| Compound | Space group | Case | Method | Fermi-level-referenced binding energy (BE) [eV] | XPS binding energy shift [eV] | Initial-state shift [eV] | Screening contribution to the core-level shift [eV] |
|---|---|---|---|---|---|---|---|
| Ga3Pt5 | No. 65 | Ga 2p core level, reference: gallium, in space group 64 | DFT (r2SCAN) | 1117.07 | 0.67 | 0.31 | 0.36 |
| Al2FeMn | No. 123 | Al 2p core level, reference: aluminium, in space group 225 | DFT (r2SCAN) | 72.01 | -0.69 | -0.99 | 0.30 |
| vanadium digermanide (VGe2) | No. 180 | Ge 3d core level, reference: germanium, in space group 227 | DFT (r2SCAN) | 28.94 | -0.42 | -0.06 | -0.36 |
| YPdSi | Pmmn | Pd 3d core level, reference: palladium, in space group 225 | DFT (r2SCAN) | 336.90 | 1.82 | 1.12 | 0.70 |